Computed values

[r2SCAN+rVV10] r-boron nitride (space group R3m), 2D form, thickness of 4 layers: hole mass (harmonic mean over directions) = 1.134 m_e
[DFT-PBE] In2AlGaO6 (space group R3) (remark: doubtful): hole mass (harmonic mean over directions) = 1.727 m_e
[DFT-r2SCAN] In3Ga2P2As3 (space group R3m): hole mass (harmonic mean over directions) = 0.123 m_e
[DFT-PBE] TiGeO4 (space group Cmmm): hole mass (harmonic mean over directions) = 1.767 m_e
[DFT-r2SCAN] Sn3ZnO4 (space group Pmm2): hole mass (harmonic mean over directions) = 0.541 m_e
[DFT-PBE] Li3PSe2S2 (space group Fmm2): hole mass (harmonic mean over directions) = 1.234 m_e, energy of mixing from Li3PS4 and Li3PSe4 in the I-42m structure = 5.215 meV/atom
[revPBE] Hf3ZrO8 (space group P1): hole mass (harmonic mean over directions) = 2.342 m_e
[r2SCAN+D3(BJ)] red mercuric iodide, 2D form, 1L (remark: doubtful): hole mass (harmonic mean over directions) = 0.814 m_e
[DFT-PBEsol] Ta2AlLuO8 (space group Immm): hole mass (harmonic mean over directions) = 0.909 m_e, shear modulus (Hill average) = 92.65 GPa, Young's modulus (Hill average) = 240.6 GPa, highest zone-centre vibration of the computed cell = 823.6 cm⁻¹, Poisson's ratio (Hill average) = 0.298, longitudinal speed of sound in a polycrystal = 6.232 km/s
[DFT (LDA)] spinel CdIn2O4 (space group Fd-3m) (remark: doubtful): hole mass (harmonic mean over directions) = 1.571 m_e
[rev-vdW-DF2] α-GeSe (space group Pnma), sheet, 3 layers (remark: doubtful): hole mass (harmonic mean over directions) = 0.232 m_e
[PBE+D3(BJ)] CdRb2I2Cl2 (space group I4/mmm) (remark: doubtful): hole mass (harmonic mean over directions) = 1.313 m_e
[LDA+U] Ca2TiSnO6 (space group I4/m) (remark: doubtful): hole mass (harmonic mean over directions) = 2.197 m_e
[PBE+D3(BJ)] Pt2SnHfS8 (space group C2/m): hole mass (harmonic mean over directions) = 0.633 m_e, energy of mixing from HfPtS4 and SnPtS4 in the P2/m structure = 23.10 meV/atom
[r2SCAN+D4] γ-gallium selenide, 2D form, thickness of 3 layers: hole mass (harmonic mean over directions) = 4.442 m_e
[DFT (LDA)] TiPbCl6 (space group R3), 2D form, 1L: hole mass (harmonic mean over directions) = 1.472 m_e
[DFT-PBEsol] RbBSe3 (space group P21/c): hole mass (harmonic mean over directions) = 1.027 m_e
[DFT-PBEsol] NbTaAlScO8 (space group Cm) (remark: doubtful): hole mass (harmonic mean over directions) = 5.438 m_e
[DFT (LDA)] Mg4H2O5 (space group P-3m1), 2D form, 1L: hole mass (harmonic mean over directions) = 0.747 m_e
[DFT (LDA)] MoSeTe (space group P-3m1): hole mass (harmonic mean over directions) = 1.173 m_e
[DFT-PBE] Zr4SrBa3O12 (space group Im-3m) (remark: doubtful): hole mass (harmonic mean over directions) = 1.285 m_e
[r2SCAN+D3(BJ)] ordered ThSe0.5S2.5 (space group Pm): hole mass (harmonic mean over directions) = 1.198 m_e
[DFT-PBEsol] Cs2ZnCl4 (cesium tetrachlorozincate) (space group P2_1/m) (remark: doubtful): hole mass (harmonic mean over directions) = 1.360 m_e
[DFT-PBE] Mg2AlIn3S8 (space group R-3m): hole mass (harmonic mean over directions) = 0.738 m_e, shear modulus (Hill average) = 26.64 GPa, Young's modulus (Hill average) = 70.56 GPa, highest zone-centre vibration of the computed cell = 350.4 cm⁻¹, energy of mixing from MgIn2S4 and MgAl2S4 in the Fd-3m structure = 13.78 meV/atom
[r2SCAN+rVV10] ε-InSe (space group P-6m2), sheet, 3 layers: hole mass (harmonic mean over directions) = 1.531 m_e
[SCAN] In2Ga3BAl2P8 (space group Pm): hole mass (harmonic mean over directions) = 0.265 m_e
[SCAN] ordered Mg3Sb1.5As0.5 (space group R-3m): hole mass (harmonic mean over directions) = 0.363 m_e
[SCAN] BiSc3O6 (space group R3): hole mass (harmonic mean over directions) = 7.709 m_e
[DFT-r2SCAN] GaAl3In4O12 (space group R3): hole mass (harmonic mean over directions) = 3.340 m_e
[DFT-r2SCAN] K4Ag2NbVS8 (space group F222): hole mass (harmonic mean over directions) = 1.495 m_e, energy of mixing from K2AgVS4 and K2AgNbS4 in the Fddd structure = 0.774 meV/atom
[DFT-PBEsol] Ga2Al3InP4As2 (space group Cm): hole mass (harmonic mean over directions) = 0.233 m_e, shear modulus (Hill average) = 42.36 GPa, Young's modulus (Hill average) = 107.5 GPa, highest zone-centre vibration of the computed cell = 434.4 cm⁻¹, energy of mixing from GaAl2P2As and GaIn2P2As in the Cm structure = 3.608 meV/atom, Poisson's ratio (Hill average) = 0.268
[PBE+D3(BJ)] BiSbSTe2, 2D form (remark: doubtful): hole mass (harmonic mean over directions) = 0.480 m_e